Simulation summary

## OH-terminated α-cristobalite SiO₂(101) bearing 4.9 single Si–OH groups per square nanometer, O atom (in C4H11OSi; bonded to C and Si; accepting 2 H bonds from O) of the adsorbed product of the step O-H* + SiMe3(OEt) → O-SiMe2(OEt)* + CH4, adsorbate coverage of 0.61 per nm²
PBEsol ΔSCF on r²SCAN+rVV10 geometries results
remark: its lab check passed, but had no case like this; the product may have lower forms
O 1s XPS peak position on a binding-energy scale zeroed at the adsorbate-free surface's vacuum level and calibrated with one measured line: 538.42 eV
O 1s binding energy shift relative to the substrate peak: 0.48 eV